HSE06 on r2SCAN+rVV10 geometries run on P21/c ZrO2 with 3.12% of the cations replaced by Ba, charge-balanced by O vacancies at 1.56% site concentration, in-plane lattice fixed to the polar phase's (111) plane at +1% biaxial strain, most stable orientation of this phase, one Zr31BaO63 special quasirandom structure (remark: not checked against measurements) finished: energy relative to the polar Pca21 film = 24.3 meV per formula unit
HSE06 on r2SCAN+rVV10 geometries run on ZrO2, tetragonal, S.G. P42/nmc, 6.25% of cation sites occupied by Si, in-plane lattice fixed to the polar phase's (111) plane at -1% biaxial strain, most stable orientation of this phase, one Zr30Si2O64 special quasirandom structure (remark: the same calculation in r2SCAN+rVV10 missed its lab check) finished: energy relative to the polar Pca21 film = -40.5 meV per formula unit
HSE06 on r2SCAN+rVV10 geometries run on centrosymmetric orthorhombic (Pbcn) HfO2 with Ti dopants on 6.25% of the metal sites, in-plane lattice fixed to the polar phase's (001) plane at -2% biaxial strain, most stable orientation of this phase, one Hf30Ti2O64 special quasirandom structure (remark: not checked against measurements) finished: energy relative to the polar Pca21 film = -69.9 meV per formula unit
HSE06 on r2SCAN+rVV10 geometries run on Ge:ZrO2 in the antipolar Pbca phase, 6.25 cation% Ge, in-plane lattice fixed to the polar phase's (001) plane at -2% biaxial strain, most stable orientation of this phase, one Zr30Ge2O64 special quasirandom structure (remark: not checked against measurements) finished: energy relative to the polar Pca21 film = 5.3 meV per formula unit